Computed values

4H-silicon carbide, substitutional P impurity at the C site neighboring a substitutional vanadium impurity at the Si site, 4H polytype, +2 charge state, at the C site with 4 Si neighbors at 1.89 Å and the Si site with 4 C neighbors at 1.88–1.89 Å
functional: r2SCAN
remark: such values missed their lab check
initial-state C 1s binding-energy shift from the perfect crystal (mean over 3 atoms 2.2 Å from the defect's centre): 1.15 eV
initial-state Si 2p binding-energy shift from the perfect crystal (mean over 3 atoms 2.9 Å from the defect's centre): 0.68 eV
initial-state C 1s binding-energy shift from the perfect crystal (mean over 3 atoms 3.4 Å from the defect's centre): 0.70 eV
initial-state C 1s binding-energy shift from the perfect crystal (one atom 3.5 Å from the defect's centre, the lower in value of 2 sorts there): 0.71 eV
initial-state C 1s binding-energy shift from the perfect crystal (one atom 3.5 Å from the defect's centre, the higher in value of 2 sorts there): 1.82 eV
initial-state Si 2p binding-energy shift from the perfect crystal (mean over 3 atoms 3.5 Å from the defect's centre): 1.02 eV